Computed values

Crystal & Symmetry & Theory & Energy of formation [eV per atom] \\
\hline
VPt$_5$P & No. 123 & DFT-r2SCAN & -0.53 \\
Ti3IrGa2 & C2/c & DFT-r2SCAN & -0.61 \\
Ti$_3$Te & No. 223 & DFT-r2SCAN & -0.37 \\
CsTlInH & No. 44 & r²SCAN+rVV10 & -0.16 \\